r2SCAN+rVV10 run on CuGePSe (space group R3m) finished: formation energy from the elements = -0.2 eV/atom
r2SCAN run on CeCr₂B₆ (space group Immm, no. 71) finished: formation energy from the elements = -0.6 eV/atom
r2SCAN run on KAlSi₃O₈ (space group P1̄, no. 2) finished: formation energy from the elements = -3.0 eV/atom [experiment: formation enthalpy = -946.3 kcal/mol (microcline, 298 K)]
r2SCAN run on Ac₃Pt₅ (space group P6̄2m, no. 189) finished: formation energy from the elements = -1.2 eV/atom